- HgZn5Se3Te3 in P3m1, #156: PBEsol formation energy -0.4 eV/atom
- InGaScAlO6 in Cm, #8, +1.5% biaxial strain parallel to (001): PBE longest distance from Sc to its first shell of neighbours 2.306 Å, strain normal to the (001) plane -0.876 %
- InGaP2 in P3m1, P3m1 order with 50% unlike pairs: LDA lattice constant a 3.948 Å, lattice constant c 13.07 Å, density 4.639 g/cm³, mean distance to the nearest neighbour 2.383 Å
- PbFCl-type BaFI: PBEsol mean electron effective mass 0.46 m_e
- HfZr2Se6, nanosheet: PBE ionization energy 5.7 eV
- Sc2Ge2Te5 in P-3m1: LDA mean electron effective mass 0.51 m_e
- Li2BiSbO6 in R3: PBEsol (remark: doubtful) hole mass (harmonic mean over directions) 3.425 m_e
- WMoSeTe3 in P3m1, -2.4% biaxial strain in the (0001) plane: rev-vdW-DF2 energy relative to the unstrained cell 15.47 meV/atom, mean in-plane stress, positive in tension -4.395 GPa
- Ni3PdGe4 in Pm, #6: r2SCAN density of states within about 0.2 eV of the Fermi level 0.314 states/eV per atom
- ZrPtSe2Te2, nanosheet: PBEsol formation energy -0.7 eV/atom
- Ta2TiC3 in P-3m1, #164, uniaxial strain ∥ [0001]: +3%: PBEsol volume 11 Å³/atom
- STO in P4mm, #99: PBEsol lattice constant a 3.890 Å, lattice constant c 3.903 Å, density 5.159 g/cm³, mean distance to the nearest neighbour 2.076 Å; vs expt.: SrTiO3 (Pm-3m): density = 5.12 g/cm³ (293 K)
- AgCd in Pm-3m, #221: PBE density of states within about 0.2 eV of the Fermi level 0.267 states/eV per atom, mean Fermi velocity 14.91 10⁵ m/s, Drude plasma energy (mean over directions) 8.969 eV, resistivity times mean free path, ρλ (mean over directions) 9.284 10⁻¹⁶ Ω m²
- EuPdSn in Pnma, #62: PBE+U volume 25 Å³/atom
- ordered Ge0.5Si2.5C in Pmm2, #25, +0.5% biaxial strain parallel to (001): PET-OMAD-S (machine-learned potential) volume 15 Å³/atom
- Ta5Ge3 in I4/mcm: PW91 density of states within about 0.4 eV of the Fermi level 0.501 states/eV per atom
- Li2TaVO6 in R-3, #148: MACE-MPA-0 (machine-learned potential) volume 10 Å³/atom
- pyrite-type PtBi2 in Pa-3: PBE density of states within about 0.4 eV of the Fermi level 0.407 states/eV per atom
- Hf2ZrTiSe8 in P-42m, #111: revPBE formation energy -1.0 eV/atom
- InAg7O4 in C2/m, #12: PBE formation energy -0.2 eV/atom
- ordered Sn0.125Si0.375Ge0.5 in Amm2, #38, at 4 GPa: PBE lattice constant a 3.993 Å, lattice constant b 8.008 Å, lattice constant c 11.31 Å, density 4.531 g/cm³, mean distance to the nearest neighbour 2.414 Å, shortest distance from Ge to its first shell of neighbours 2.369 Å
- TaPt2Si3 in Pmc21, #26: PET-OMat-S (machine-learned potential) (remark: without LO-TO splitting) highest zone-center phonon frequency 390 cm-1
- Ti3Pt3GeSi2 in P-6, #174: SevenNet-0 (machine-learned potential) bulk modulus 171 GPa
- SnReSe4 in P2/m: r2SCAN+rVV10 (remark: doubtful: the run may have ended in a false, metastable or unconverged electronic or spin state) net magnetic moment 0.2 μB/atom